[GGA-PBEsol] NaLiO [Cmmm] (remark: doubtful: the cell and its end members may not have kept one structure): mixing energy relative to Li2O and Na2O in the P42/mnm structure = 36.19 meV per atom
[PET-OMat-S (machine-learned potential)] tetragonal Al3RhRu4Ti2 [P4mm] (remark: without LO-TO splitting): highest phonon wavenumber at q = 0 (without LO–TO splitting) = 361 cm^-1
[LDA] trigonal RhSrNaF6 [P312]: volume per atom = 14.3 Å³/atom
[GGA-PBEsol] orthorhombic ordered Cs0.5Rb0.5LiZnO2 [C222]: ε_s = 15.2